Computed values

PBEsol predicts that the band of the wag of GeH2 bonded to two Si (mixed with the twist of GeH2 bonded to two Si; one mode per cell) at the reacting site before the step Cl* + H* → HCl(g) (with both atoms from the first of two neighbouring top atoms that aren't dimerised (SiH-Cl and GeH-H); each site atom also has an outer H) on otherwise H-covered Si(001)-2×1 (2.4 nm² cell) has a harmonic wavenumber of 562 cm-1.

DD-r²SCAN predicts that an interstitial Co atom in monoclinic HfO<sub>2</sub> (#14) (charge-state-specific ground-state geometry) (remark: not checked against measurements) has a relaxation volume (charge +3, Fermi level at the valence band top) of 6.1 Å³ and a relaxation volume (charge +3, Fermi level at the conduction band bottom) of 9.9 Å³.

PBEsol gives F substituting for Ni in an off-center position in orthorhombic Ni<sub>2</sub>Si (#62) (Wyckoff 4c site of Ni, shortest interatomic distance 2.32 Å (to Si)) (remark: not checked against measurements) a formation energy relative to that of F's most stable site (extreme Ni-rich limit, where a native defect costs no energy) of 0.89 eV, a formation energy relative to that of F's most stable site (extreme Si-rich limit, where a native defect costs no energy) of 0.20 eV and a formation energy relative to that of F's most stable site (chemical potentials midway between their two extremes) of 0.20 eV.

r2SCAN gives cubic TiN (#225) ((110) equi-biaxial tensile straining with free Poisson relaxation perpendicular to the plane) (remark: run without spin, though a magnetic state lies lower at the highest stress; past the first instability in r2SCAN) a strain energy (at 10% biaxial strain) of 300.9 meV/atom, a strain energy (at 12% biaxial strain) of 416.9 meV/atom, a strain energy (at 14% biaxial strain) of 546.0 meV/atom, a strain energy (at 16% biaxial strain) of 686.2 meV/atom, a strain energy (at 18% biaxial strain) of 835.1 meV/atom and a strain energy (at 20% biaxial strain) of 990.7 meV/atom.

r²SCAN with a full core hole predicts that an O atom (of a hydroxyl; neighbours In at 2.14 Å (which has 6 O), Zn at 2.21 Å (6 O); H at 0.981 Å; 0.98 Å from the defect) at interstitial H (charge +1; as a hydroxyl; nearest metals Zn at 2.5 Å, Zn at 2.5 Å, In at 2.6 Å, In at 2.8 Å and In at 3.1 Å) in InGaZnO<sub>4</sub> with an amorphous structure (remark: such values missed their lab check; a learned potential made the glass; includes a lasting rearrangement of the glass) has a shift of the onset of the O K-edge absorption (relative to the same atom without the defect) of 1.10 eV and a shift of the centroid of the O K-edge absorption (relative to the same atom without the defect) of 0.67 eV.

vdW-DF2 predicts that MeCHO adsorbed on Co(0001), with a full layer of H in fcc hollows (coverage 1.19 per nm², reacted: C2H5O (with H from the surface, on Co)) (remark: not checked against measurements; other products may be lower) has a reactive adsorption energy from the gas (negative if exothermic) of -0.69 eV.

ωB97M-V//PBE0-D3(BJ) predicts that the gas-phase reaction ZrCl(NMe2)3 → Zr(NMe2)3 + Cl (remark: not checked against measurements) has a bond dissociation enthalpy at 298 K of 531.8 kJ/mol, a Gibbs energy of reaction at 298 K and 1 bar of 492 kJ/mol, a Gibbs energy of reaction at 500 K and 1 bar of 463 kJ/mol and a Gibbs energy of reaction at 700 K and 1 bar of 434 kJ/mol.

RPBE//r²SCAN+rVV10 predicts that the reaction Mg* + F* + CH3OH(g) → Mg(OCH3)* + HF(g) at a top Mg atom (originally bonded to 5 F) on MgF<sub>2</sub>(110) (periodic surface cell, 1.58 nm² in area) (remark: not checked against measurements) has a reaction energy of the ligand's uptake of 0.93 eV.

PBE0-D3(BJ) on r²SCAN+rVV10 geometries predicts that the reaction Si-C + HF → Si-F + H-C of one molecule with one Si-C bond in non-crystalline SiCN hydrogenated to 21 at.% H (cell formula Si<sub>46</sub>N<sub>32</sub>C<sub>26</sub>H<sub>28</sub>) (scission of one 1.91 Å bond chosen for its low-energy product, with 2 N and 2 C around the attacked silicon and 1 H and 3 Si around the leaving carbon, whose other bonds lie 84°, 114° and 122° from it) (remark: barely checked against measurements; the glass is a bond-switching model; this glass's gap and easiest reactions may be those of defects; probably about 0.2 eV too low, to judge by coupled cluster on molecules) has a transition-state energy (relative to the free gas and the empty glass) of 0.82 eV and an activation barrier (from the molecule's lowest state beside the bond) of 1.40 eV.

PBEsol ΔSCF on HSE06 geometries predicts that a Si atom (bonded to 4 O at 1.57 to 1.66 Å; bonded to the added O; 3.2 Å into the amorphous SiO2 from the interface) at a Si dangling bond (backed by three O) with added O (charge -1; 3.0 Å into the amorphous SiO2 from the interface) in a stack of SiO2 on Si(001) (remark: atoms' shifts narrowly missed their lab check; one small model of the interface; a bond of the stack has broken; the frozen core made Si's shifts 12% too large in test molecules; includes this model's interface dipole) has a core-level Si 2p binding-energy shift (relative to the mean line inside the Si without the defect) of 2.29 eV, an initial-state part of the Si 2p shift (relative to the mean line inside the Si without the defect) of 0.06 eV and a final-state (screening) part of the Si 2p shift (relative to the mean line inside the Si without the defect) of 2.23 eV.

harmonic transition-state theory on RPBE//rev-vdW-DF2 predicts that MoOCl<sub>4</sub>* → MoCl<sub>4</sub>* + O* on Mo(110) already carrying 5.3 × 10¹⁴ Cl adatoms/cm² (slab area 1.12 × 10⁻¹⁴ cm² per cell) (remark: the layer rearranges into a higher form than its reference, and a lower one may exist; it may split as it lands; the saddle has no imaginary mode on a rigid slab; the barrier may be too low, as DFT didn't follow the whole path) has a log10 of the forward rate constant in s⁻¹ (200 °C) of 7.2, a log10 of the forward rate constant in s⁻¹ (300 °C) of 8.1, a log10 of the forward rate constant in s⁻¹ (400 °C) of 8.8 and a log10 of the backward rate constant in s⁻¹ (300 °C, per site at unit coverages) of 2.2.

r2SCAN gives H at an interstitial site in amorphous Ga-Zn oxide (Ga:Zn = 5:1 at. ratio) (total charge -1, r(Ga–H) = 1.55 Å, r(H···O) = 2.67 Å to the nearest O) (remark: a learned potential made the glass; this method's wavenumbers just missed their lab check) a highest harmonic wavenumber of H of 1940 cm-1 and a Bader charge of H of -0.40 e.

PBE0-D3(BJ)//ωB97X-D3(BJ) gives the gas-phase ion-pair formation e⁻ + CF3CH=CHCF3 → CF3CHCH⁻ + CF3⁺ + e⁻ (parent molecule: (E)-1,1,1,4,4,4-hexafluoro-2-butene) (remark: not checked against measurements) a thermochemical threshold energy at 0 K of 12.11 eV.

CCSD(T)//ωB97X-D3(BJ) predicts that the gas-phase dissociative electron attachment e⁻ + FeH → Fe + H⁻ (remark: not checked against measurements; spin-contaminated) has a thermochemical threshold energy at 0 K of 1.05 eV.

HSE06-D3(BJ)//r²SCAN+rVV10 predicts that the reaction O-H* + HfCp2Me2 → O-Hf(C5H5)Me2* + CpH (HfCp2Me2 = bis(cyclopentadienyl)dimethylhafnium) on methylated amorphous SiO<sub>2</sub> with 2.8 × 10¹⁴ Si-CH<sub>3</sub>/cm² and 1.4 × 10¹⁴ OH/cm² (SiOCH model) (1.45 nm² of surface per supercell) (remark: not checked against measurements; one patch of a glass that a learned potential made; the slab may have a lower form) has a reaction energy (from the separated reactants to the adsorbed products) of -1.02 eV, a reaction energy (from the separated reactants to the separated products) of -0.50 eV and a desorption energy of the gaseous product of 0.52 eV.

TASK on r²SCAN geometries predicts that Te-doped GaN (P63mc, 2.78% of N sites substituted, 1.2×10²¹ cm⁻³) (periodically doped with neutral impurities, r2SCAN cell parameters from before doping, excluding SOC) (remark: not checked against measurements) has a Fermi level above the conduction band edge (undoped host with as many electrons in rigid bands) of 1.325 eV and a density of states at the Fermi level (undoped host with as many electrons in rigid bands) of 2e+21 per eV per cm³.

HSE06 + Boltzmann transport with a constant relaxation time predicts that orthorhombic BaLiGe<sub>2</sub> (#62) (r2SCAN-optimized geometry with lattice parameters b < a < c) (remark: the same calculation in r2SCAN missed its lab check on Hall coefficients for a constant mean free path; the mean Hall coefficient's sign depends on the scattering that is assumed; so anisotropic that a polycrystal's value can lie far from the mean) has an ordinary weak-field Hall coefficient at 295 K (negative if electron-like) (field along a) of 4.09 ×10⁻¹⁰ m³/C, an ordinary weak-field Hall coefficient at 295 K (negative if electron-like) (field along b) of 1.48 ×10⁻¹⁰ m³/C, an ordinary weak-field Hall coefficient at 295 K (negative if electron-like) (field along c) of 3.10 ×10⁻¹⁰ m³/C and an ordinary weak-field Hall coefficient at 295 K (negative if electron-like) (averaged over directions) of 2.89 ×10⁻¹⁰ m³/C.

ωB97M-V//r²SCAN+rVV10 gives GeH<sub>4</sub> on clean α-Al<sub>2</sub>O<sub>3</sub>(0001) (molecular adsorption, coverage 0.73 nm⁻²) (remark: not checked against measurements) an adsorption energy (negative if bound) of -0.52 eV.

ωB97M-V/SMD//B3LYP-D4 with 12 explicit outer waters gives the reaction of [Cu(NH<sub>3</sub>)<sub>5</sub>]²⁺ with NH<sub>3</sub> in water to give [Cu(NH<sub>3</sub>)<sub>6</sub>]²⁺ (remark: this method missed its lab check; the method's mean absolute error on like measurements is 1.8 log units) a log10 of the binding constant at 25 °C of -1.9 and a standard Gibbs energy of reaction at 25 °C of 11.0 kJ/mol.

PBEsol ΔSCF on r²SCAN geometries predicts that an O atom (bonded to 1 Al at 1.81 Å and 3 W at 2.03 to 2.15 Å; 3.0 Å from the defect's centre; 1.1 Å outside the electrode's outer plane) at Cl on O's site (1.8 Å into the amorphous Al2O3 from the electrode's outer plane) in a stack of W(110)/a-Al<sub>2</sub>O<sub>3</sub>/W(110) stack with 6.2 extra O atoms per nm² (remark: atoms' shifts narrowly missed their lab check; one small model of the interface; the stack has a lower, rebuilt form; includes a wider rearrangement of the stack; atoms move off their sites; the oxide's binding energies are probably too high) has a core-level O 1s binding energy (from the Fermi level, calibrated to one measured line) of 531.78 eV.

LAK on r²SCAN geometries gives an O atom (bonded to 1 In, 1 Ga and 1 Zn; 3.73 Å from the defect) at an O vacancy holding one H (charge -1; as H on metal; the missing O was bonded to 1 Ga and 2 Zn; nearest metals Ga at 1.5 Å, Zn at 1.7 Å, Zn at 1.8 Å, Zn at 2.7 Å and Ga at 3.3 Å) in amorphous In-Ga-Zn-O (In:Ga:Zn = 1:3:6) (remark: such values missed their lab check; a learned potential made the glass; metals trap two of the electrons, and in HSE06 such forms are almost never as stable as charge +1) a quadrupole coupling C_Q of ¹⁷O of 4.50 MHz.

transition-state theory on r²SCAN+rVV10 predicts that the reaction Si2H6(g) → Si2H5* + H* (dissociative adsorption; Si2H5 goes to the Si atom and H to the As atom) at the two atoms of one dimer (bare Si and bare As) on clean silicon (001) surface with a 2×1 reconstruction (slab model with a 2.36 nm² lateral cell) (remark: this method missed its lab check on barriers; a lower path may exist) has a log10 of the rate of crossing the barrier in s⁻¹ (from the gas at 1 Torr, per free site, 400 °C) of -1.5, a log10 of the rate of crossing the barrier in s⁻¹ (from the gas at 1 Torr, per free site, 600 °C) of -0.7, a log10 of the rate of crossing the barrier in s⁻¹ (from the gas at 1 Torr, per free site, 800 °C) of -0.1, a log10 of the rate of crossing the barrier in s⁻¹ (from the gas at 1 Torr, per free site, 1000 °C) of 0.4, a log10 of the rate constant of crossing the barrier in s⁻¹ (from the adsorbed state, 400 °C) of 4.6 and a log10 of the rate constant of crossing the barrier in s⁻¹ (from the adsorbed state, 600 °C) of 6.4.

r²SCAN+rVV10 gives Hf<sub>0.5</sub>Zr<sub>0.5</sub>O<sub>2</sub> in the tetragonal P42/nmc structure with Yb replacing 6.25% of the cations, charge-balanced by vacancies on 1.56% of the O sites (zero pressure, one Hf<sub>15</sub>Zr<sub>15</sub>Yb<sub>2</sub>O<sub>63</sub> SQS) a density of 8.414 g/cm³ and an effective polar phonon frequency of 202 cm-1.

r²SCAN ΔSCF on r²SCAN+rVV10 geometries gives a surface Ni atom (bonded to 5 Si, and to Ga of the adsorbate; 0.1 Å below the adsorbate-free surface's top heavy atom) beside intact adsorbed GaEt3 on pristine NiSi(010) in the Pnma setting with b as the smallest lattice parameter (adsorbed at an areal density of 0.89/nm²) (remark: its lab check passed, but had no case like this; the thin slab distorts; the surface is metastable, as it has a lower form; partly dissociated, with a bond stretched by over 18%; its calibration, in a metal, may not carry over; at best metastable, as a reacted form is lower) a core-level Ni 2p3/2 binding energy (from the Fermi level, calibrated to one measured line) of 853.16 eV.